Simulation summary

| formula | system | theory | remark | stable charge state at the VBM of GaN [e] | stable charge state at the CBM of GaN [e] |
|---|---|---|---|---|---|
| an Al vacancy near the interface of pseudomorphic Al0.25Ga0.75N on GaN(0001) | 1.0 Å into the Al0.25Ga0.75N from interface 2, the N face, (000-1), of GaN against Al0.25Ga0.75N, at a site bonded to 4 N | HISS | one site in one model; shallow levels aren't counted; the defect moves or rebonds away from this site; a broken-symmetry spin state | 4 | -3 |
| oxygen vacancy (V_O) in the vicinity of the Al2SiO5/GaN(0001) interface | in a-Al2SiO5, 0.8 Å from interface 1 with the Ga face (0001) of GaN, bonded to 2 Al and 1 Ga | HISS | one site in one model; shallow levels aren't counted; a lower structure may be missing | 2 | 0.00 |